2H-copper(I) gallium oxide (P6₃/mmc) by r²SCAN → minimum optical phonon frequency ω_min at the Γ point (imaginary modes negative) 52.93 cm-1, average high-frequency dielectric constant 5.472, orientationally averaged refractive index in the long-wavelength limit 2.339